DFT results

crystal & system & functional & shortest non-bonded adsorbate O to surface Ru distance [angstrom] \\
\hline
benzaldehyde adsorbed on Ru(0001), with a full layer of H in fcc hollows & coverage 0.99 per nm², intact & r²SCAN+rVV10 & 3.60 \\